[DFT (r2SCAN)] BaCoO3 (100) surface in Cmcm, 5.7 Å film: E_surf = 0.65 J m-2